Simulation summary

formula, symmetry, case, functional, remark, effective mass of electrons [m_e]
cubic Cs3Sb, Fm-3m, -, r²SCAN, -, 0.19
AgNO3, "R-3c, rhombohedral", using the NaNO3 cell parameters, r²SCAN, doubtful, 5.59
ordered Sn0.125Si0.875C, "P3m1, trigonal", -, GGA-PBE, -, 0.39
BaO6PbTi2, "P4mm, tetragonal", -, r²SCAN, doubtful, 0.73
Ge2SiN4, Pm, "+2% uniaxial strain along [010], other dimensions held", DFT-LDA, -, 0.34
MoSSe, -, "2D slab, -0.8% in-plane uniaxial strain perpendicular to the shortest lattice vector", GFN1-xTB (tight binding), -, 0.57
GaS2Tl, "P-6m2, hexagonal", -, PBE+rVV10L, -, 0.08
wurtzite AlN, "P6_3mc, hexagonal", under +1.2% shear between [0001] and [11-20], r²SCAN, -, 0.31
BaO6SrZr2, "Pmm2, orthorhombic", -3% [001] uniaxial strain, DFT-LDA, -, 0.47
Pd3P2S8, P-3m1, -1.5% biaxial strain in the (0001) plane, DFT-LDA, -, 0.99
MgN2Sn, "P-4m2, tetragonal", -, revPBE, -, 0.12
KO6ScTi2, "Pmm2, orthorhombic", -, DFT-LDA, doubtful, 1.29
GeMg2O6Ti, "R3, rhombohedral", "+1.6% [0001] uniaxial strain, lateral dimensions fixed", SCAN, -, 1.49
Cd5S3Se3Zn, "P3m1, trigonal", -, revPBE, -, 0.10
InGaAl4N6, P3m1, -0.75% biaxial strain in the (0001) plane, GGA-PBEsol, -, 0.31
BiKO6Sn2, "Amm2, orthorhombic", "+2% [010] uniaxial strain, lateral dimensions fixed", DFT-LDA, -, 0.32